Simulation summary

With a collision-limit estimate on ωB97M(2)//PBE0-D3(BJ) with Lindemann falloff, we obtain for the gas-phase reaction Ru(dmbd)(CO)3 → Ru(dmbd)(CO)2 + CO (dmbd: 2,3-dimethylbutadiene) (remark: not checked against measurements) a log10 of the upper-bound first-order rate constant (s⁻¹) at 300 °C under 100 Pa of N$_2$ of 2.4. Calculations on the gas-phase reaction PtCl2(CO)2 → PtCl2(CO) + CO with a collision-limit estimate on CCSD(T)//PBE0-D3(BJ) with Lindemann falloff (remark: not checked against measurements) yield a log10 of the upper-bound first-order rate constant (s⁻¹) at 300 °C under 100 Pa of N$_2$ of 0.5. With a collision-limit estimate on ωB97M-V//PBE0-D3(BJ) with Lindemann falloff, we obtain for the gas-phase reaction SiF2(CH3)2 → SiF2(CH2)(CH3) + H (remark: not checked against measurements) a log10 of the upper-bound first-order rate constant (s⁻¹) at 300 °C under 100 Pa of N$_2$ of -21.7. With a collision-limit estimate on PBE0-D3(BJ) with Lindemann falloff, we obtain for the gas-phase reaction CH3CH(CH3)NCHCHNH → CH3CHNCHCHNH + CH3 (remark: not checked against measurements) a log10 of the upper-bound first-order rate constant (s⁻¹) at 300 °C under 100 Pa of N$_2$ of -6.3. Calculations on the gas-phase reaction Al(C2H5)Cl2 → AlCl2 + C2H5 with a collision-limit estimate on PBE0-D3(BJ) with Lindemann falloff (remark: not checked against measurements) yield a log10 of the upper-bound first-order rate constant (s⁻¹) at 300 °C under 100 Pa of N$_2$ of -9.1. Calculations on the gas-phase reaction Ir(acac)(cod) → Ir(acac) + cod (acac: acetylacetonate, cod: 1,5-cyclooctadiene) with a collision-limit estimate on CCSD(T)//PBE0-D3(BJ) with Lindemann falloff (remark: not checked against measurements) yield a log10 of the upper-bound first-order rate constant (s⁻¹) at 300 °C under 100 Pa of N$_2$ of -24.3. Calculations on the gas-phase reaction AlH(N(CH3)2)2 → AlH(N(CH3)2) + N(CH3)2 with a collision-limit estimate on PBE0-D3(BJ) with Lindemann falloff (remark: not checked against measurements) yield a log10 of the upper-bound first-order rate constant (s⁻¹) at 300 °C under 100 Pa of N$_2$ of -13.0. Calculations on the gas-phase reaction Al(acac)I2 → AlI2 + acac (acac: acetylacetonate) with a collision-limit estimate on ωB97M(2)//PBE0-D3(BJ) with Lindemann falloff (remark: not checked against measurements) yield a log10 of the upper-bound first-order rate constant (s⁻¹) at 300 °C under 100 Pa of N$_2$ of -30.3. Calculations on the gas-phase reaction cyclo[CH(CH3)CH2CH2CH2CH2CH2] → cyclo[C(CH3)CH2CH2CH2CH2CH2] + H with a collision-limit estimate on CCSD(T)//PBE0-D3(BJ) with Lindemann falloff (remark: not checked against measurements) yield a log10 of the upper-bound first-order rate constant (s⁻¹) at 300 °C under 100 Pa of N$_2$ of -19.7. Calculations on the gas-phase reaction ZnCl2 → ZnCl + Cl with a collision-limit estimate on ωB97M-V//PBE0-D3(BJ) with Lindemann falloff (remark: not checked against measurements) yield a log10 of the upper-bound first-order rate constant (s⁻¹) at 300 °C under 100 Pa of N$_2$ of -27.7. With a collision-limit estimate on r²SCAN-D4//PBE0-D3(BJ) with Lindemann falloff, we obtain for the gas-phase reaction Al(CH3CH(CH2)CH3)Br2 → AlBr2 + CH3CH(CH2)CH3 (remark: not checked against measurements) a log10 of the upper-bound first-order rate constant (s⁻¹) at 300 °C under 100 Pa of N$_2$ of -7.4. Calculations on the gas-phase reaction CHCF → CCF + H with a collision-limit estimate on r²SCAN-D4//PBE0-D3(BJ) with Lindemann falloff (remark: not checked against measurements) yield a log10 of the upper-bound first-order rate constant (s⁻¹) at 300 °C under 100 Pa of N$_2$ of -34.7. Calculations on the gas-phase reaction cyclo[C(CHCH2)CHCHCHCHCH] → cyclo[C(CHCH)CHCHCHCHCH] + H with a collision-limit estimate on ωB97M-V//PBE0-D3(BJ) with Lindemann falloff (remark: not checked against measurements) yield a log10 of the upper-bound first-order rate constant (s⁻¹) at 300 °C under 100 Pa of N$_2$ of -25.4. With a collision-limit estimate on r²SCAN-D4//PBE0-D3(BJ) with Lindemann falloff, we obtain for the gas-phase reaction CH3CHCHCCH → CH3CHCCCH + H (remark: not checked against measurements) a log10 of the upper-bound first-order rate constant (s⁻¹) at 300 °C under 100 Pa of N$_2$ of -17.8. With transition-state theory on ωB97M-V//PBE0-D3(BJ) with Lindemann falloff, we obtain for the gas-phase reaction Al(CH3CH(CH2)CH3)2Cp → Al(CH3CH(CH2)CH3)(CH3)Cp + CH3CHCH2 (remark: this method missed its lab check on main-group rates; a bond opens before this saddle, over an unknown barrier) a log10 of the upper-bound first-order rate constant (s⁻¹) at 300 °C under 100 Pa of N$_2$ of -4.1. With a collision-limit estimate on ωB97M-V//PBE0-D3(BJ) with Lindemann falloff, we obtain for the gas-phase reaction CH2C(NH2)NH2 → CH2C(NH)NH2 + H (remark: not checked against measurements) a log10 of the upper-bound first-order rate constant (s⁻¹) at 300 °C under 100 Pa of N$_2$ of -15.7. With a collision-limit estimate on ωB97M(2)//PBE0-D3(BJ) with Lindemann falloff, we obtain for the gas-phase reaction CH3CH(CH3)NCHCHO → CH3C(CH3)NCHCHO + H (remark: not checked against measurements) a log10 of the upper-bound first-order rate constant (s⁻¹) at 300 °C under 100 Pa of N$_2$ of -13.0. With a collision-limit estimate on ωB97M-V//PBE0-D3(BJ) with Lindemann falloff, we obtain for the gas-phase reaction Rh(acac)(cod) → Rh(acac) + cod (acac: acetylacetonate, cod: 1,5-cyclooctadiene) (remark: not checked against measurements; unsure, as CCSD(T) disagrees; spin-contaminated; a ground state's spin is unsure) a log10 of the upper-bound first-order rate constant (s⁻¹) at 300 °C under 100 Pa of N$_2$ of -10.9. Calculations on the gas-phase reaction AlH2F → AlHF + H with a collision-limit estimate on ωB97M-V//PBE0-D3(BJ) with Lindemann falloff (remark: not checked against measurements) yield a log10 of the upper-bound first-order rate constant (s⁻¹) at 300 °C under 100 Pa of N$_2$ of -20.4. Calculations on the gas-phase reaction SiCl3OCH(CH3)2 → SiCl3OC(CH3)2 + H with a collision-limit estimate on r²SCAN-D4//PBE0-D3(BJ) with Lindemann falloff (remark: not checked against measurements) yield a log10 of the upper-bound first-order rate constant (s⁻¹) at 300 °C under 100 Pa of N$_2$ of -16.9. With a collision-limit estimate on ωB97M-V//PBE0-D3(BJ) with Lindemann falloff, we obtain for the gas-phase reaction Al(CH3CH(CH2)CH3)2(N(CH3)2) → Al(CH3CH(CH2)CH3)2 + N(CH3)2 (remark: not checked against measurements) a log10 of the upper-bound first-order rate constant (s⁻¹) at 300 °C under 100 Pa of N$_2$ of -17.1. Calculations on the gas-phase reaction MoH2(EtCp)2 → Mo(EtCp)2 + H2 with a collision-limit estimate on PBE0-D3(BJ) with Lindemann falloff (remark: not checked against measurements; the products need a change of spin) yield a log10 of the upper-bound first-order rate constant (s⁻¹) at 300 °C under 100 Pa of N$_2$ of 6.7. With a collision-limit estimate on r²SCAN-D4//PBE0-D3(BJ) with Lindemann falloff, we obtain for the gas-phase reaction Ru(chd)(CO)3 → Ru(chd)(CO)2 + CO (chd: 1,3-cyclohexadiene) (remark: not checked against measurements) a log10 of the upper-bound first-order rate constant (s⁻¹) at 300 °C under 100 Pa of N$_2$ of 1.9. With a collision-limit estimate on r²SCAN-D4//PBE0-D3(BJ) with Lindemann falloff, we obtain for the gas-phase reaction MoCp(CO)2(NO) → MoCp(CO)(NO) + CO (remark: not checked against measurements; a ground state's spin is unsure) a log10 of the upper-bound first-order rate constant (s⁻¹) at 300 °C under 100 Pa of N$_2$ of -3.5.